Within TPSS, monoclinic HfSnSi2O8 (Pm) is found to have a hole mass (harmonic mean over directions) of 1.670 m_e.
Within AM05, monoclinic ZrSi5N8 (Pm) is found to have a hole mass (harmonic mean over directions) of 1.136 m_e.
Within PBE, In2SiGeO7 (Cm) (+1.6% uniaxial strain along [001]) (remark: doubtful) is found to have a hole mass (harmonic mean over directions) of 2.628 m_e.
orthorhombic B5P2As2Sb (Imm2) was studied in LDA, where its hole mass (harmonic mean over directions) equals 0.265 m_e.
HInO2 (Pmn21) (-2.4% biaxial strain in the (001) plane) was studied in r2SCAN+D4 (remark: doubtful), where its hole mass (harmonic mean over directions) equals 1.529 m_e.
Within PBEsol, cubic K2TeI6 (Fm-3m) (remark: doubtful) is found to have a hole mass (harmonic mean over directions) of 0.734 m_e.
Within PBEsol, a sheet of ZrSSe (-0.8% biaxial strain in its plane) is found to have a hole mass (harmonic mean over directions) of 0.189 m_e, an energy relative to the unstrained cell of 1.490 meV/atom and a mean in-plane stress, positive in tension of -0.729 N/m.
Within PBE+D3(BJ), monoclinic As2Te3 (C2/m) (+1.6% [100] uniaxial strain) (remark: doubtful: the gap is so narrow that the bands may be inverted) is found to have a hole mass (harmonic mean over directions) of 0.123 m_e. Experiment gives unstrained As2Te3 (C2/m) a hole mass of 0.5 m_e.
A sheet of W3S4Se2 was studied in PBE, where its hole mass (harmonic mean over directions) equals 0.443 m_e.
Within PBE, tetragonal Sn2PbBaO6 (P4/mmm) (remark: doubtful) is found to have a hole mass (harmonic mean over directions) of 1.514 m_e.
orthorhombic BiPS4 (Cmcm) was studied in PBEsol, where its hole mass (harmonic mean over directions) equals 0.980 m_e.
trigonal YLa5O9 (P3m1) was studied in PBE (remark: doubtful), where its hole mass (harmonic mean over directions) equals 4.517 m_e.
Within rev-vdW-DF2, InScN2 (P3m1) (+2% uniaxial strain along [1-100], other dimensions held) (remark: doubtful) is found to have a hole mass (harmonic mean over directions) of 0.530 m_e.
Ti2N2O (Cmc21) was studied in PBEsol (remark: doubtful), where its hole mass (harmonic mean over directions) equals 1.773 m_e.
Within PBEsol, tetragonal InSc2YN4 (I-4m2) is found to have a hole mass (harmonic mean over directions) of 0.382 m_e.
Ge3Si3N8 (Imm2) (+2.25% uniaxial strain along [100], other dimensions held) was studied in PBE (remark: doubtful), where its hole mass (harmonic mean over directions) equals 0.774 m_e and its energy relative to the unstrained cell equals 7.893 meV/atom.